First-principles data

| formula | space group | case | functional | remark | result |
|---|---|---|---|---|---|
| bilayer of BiTeCl (Te-Bi-Cl from the bottom) in AbC AcB stacking | - | sites lettered from the bottom, anions in capitals | r²SCAN+rVV10 | not checked against measurements | electrostatic potential jump from the vacuum below to the vacuum above -1923.9 mV; net number of electrons transferred per unit area from the lower layer to the upper layer -1.41 ×10¹² cm⁻² |
| amorphous oxide of In and Zn in the atomic ratio 1:1 | - | In atom (with a share of the trapped electrons; neighbours O at 2.16, 2.18, 2.23, 2.24 and 2.25 Å; nearest metal Zn at 2.92 Å; 1.94 Å from the defect) at an O vacancy with one H 3.4 Å away (charge -1; as H on metal; the missing O was bonded to 3 In and 1 Zn; the metals nearest to the vacant site are Zn at 1.6 Å, In at 1.9 Å, In at 1.9 Å, In at 2.8 Å and In at 3.4 Å) | HSE06 ΔSCF on r²SCAN geometries | not checked against measurements; a learned potential made the glass; it may ionize in a larger cell; metals trap two of the electrons, and in HSE06 such forms are almost never as stable as charge +1; without the cell's charged background, about 0.2 eV higher per unit of positive charge | In 3d core-level shift (CLS) from the mean In binding energy in the pristine film -0.82 eV |
| pristine Rh(111) slab | - | band of the Rh-C stretch of CH3 bonded to Al and Rh (one mode per cell) at the reacting site before the step Cl* + AlMe2* → AlMe2Cl (earlier: AlMe2Cl monomer dissociates at its bond to Cl), 1.0 nm² cell | r²SCAN+rVV10 | - | average bond length for the stretching mode 2.150 Å; Cartesian interatomic force constant along the bond 5.6 eV/Å² |
| Ge₄SSe₃ | P-1, #2 | Mnᵢ center, an ordered alloy | DFT-HSE06 | - | dNN(Mn–S) at q = +2 2.38 Å; dNN(Mn–S) at q = +1 2.32 Å; dNN(Mn–S) at q = 0 2.27 Å |
| CH₃ on Cp-covered NiAl(110) (mixed Al/Ni termination, initially 3.7 Cp ligands per nm²) | - | 1.64 nm² cell | optB88-vdW//rev-vdW-DF2 | the same calculation in rev-vdW-DF2 missed its lab check on clean surfaces | adsorption energy, with more negative values meaning stronger binding -1.74 eV |
| wurtzite AlN | P63mc | B on Al's site next to C on N's site, charge 0, spin 1/2, about C1 symmetry, nucleus: Al with 3 N at 1.87 to 1.88 Å and 1 C at 2.10 Å, 2.1 Å from the atom with the most spin | DD-PBE0 on HSE06 geometries | the isotropic part lacks core polarization | isotropic component of the aluminum-27 hyperfine interaction 65.2 MHz; ²⁷Al anisotropic hyperfine constant b (A∥ = a + 2b) 17.3 MHz |
| amorphous In-Ga-Zn oxide (In:Ga:Zn = 1:4:1) | - | O atom (of a hydroxyl; neighbours Ga at 2.03 Å (which has 5 O), In at 2.22 Å (6 O), In at 2.23 Å (5 O); H at 0.963 Å; 0.96 Å from the defect) at interstitial H (charge +1; as a hydroxyl; nearest metals Zn at 2.4 Å, Ga at 2.5 Å, Ga at 2.5 Å, In at 2.7 Å and In at 2.8 Å) | HSE06 on r²SCAN geometries | such values missed their lab check; a learned potential made the glass | oxygen-17 quadrupolar coupling C_Q -5.88 MHz; electric field gradient asymmetry parameter 0.22 |
| clean 2×1-reconstructed Si(001) with two top layers of Ge | - | reaction SiH3CH3(g) → SiH2CH3* + H* (dissociative adsorption) at the two atoms of one dimer (bare Ge and bare Ge), 2.36 nm² cell | transition-state theory on HSE06-D3(BJ)//r²SCAN+rVV10 | r2SCAN+rVV10 missed its lab check on barriers; a lower path may exist | log10 k_ads→TS (k in s⁻¹) at 800 °C 9.1; log10 k_ads→TS (k in s⁻¹) at 1000 °C 9.6 |
| amorphous multicomponent oxide with In, Ga and Zn cations in a mole ratio of 2:3:1 | - | Ga atom (bonded to 4 O at 1.84 to 1.90 Å) (the higher in coupling of 2 such), defect-free, quenched sample 6 | DFT-r2SCAN | such values missed their lab check; a learned potential made the glass | ⁷¹Ga NMR quadrupolar coupling parameter C_Q 14.0 MHz; electric field gradient asymmetry parameter 0.42 |
| amorphous multicomponent oxide with In, Ga and Zn cations in a mole ratio of 2:1:3 | - | O atom (neighbours Ga at 1.88 Å (which has 4 O), Ga at 1.90 Å (5 O), Zn at 1.96 Å (4 O)), defect-free, quenched sample 3, 1 eV broadening, energy scale calibrated to ZnO's measured peak | r²SCAN with a full core hole | not checked against measurements; a learned potential made the glass | X-ray absorption cross-section σ at O K-edge peak 1 of 2 1.09 Mb; maximum cross-section σ_max of O K-edge absorption peak 2 of 2 0.87 Mb |
| wet-etch step in which aqueous F⁻ breaks the Sn-O bond of the SnO₂ cluster model Sn(OH)F₂-OSn(OH)₃ | - | 3 further explicit waters, etchant at 1 mol/L, a path on which the metal first binds the new group | PBE0-D3(BJ)/SMD//B3LYP-D4 | this method missed its lab check; the metal has fewer neighbors than in many solids, so may react far more easily than its film; the metal may hold too few waters; ωB97M-V's barriers on metals are below measured ones; forms with a further bridge, which can be much lower, were left out | Δ‡G at 25 °C (greatest increase from the reactants or any preceding local minimum) 65.0 kJ/mol; log10 of the Eyring rate constant per bond (s⁻¹) at 25 °C and 1 M etchant 1.4 |
| bare anatase TiO2(001) | - | recoil ejection of O from the surface, kick along the outward normal to the O atom, which has 3 O-Ti bonds to the surface and lies 0.92 Å below the highest atom, 1.28 nm² cell at 0 K | RPBE on r²SCAN geometries | not checked against measurements | energy to remove a neutral O atom to infinity without relaxation 7.81 eV |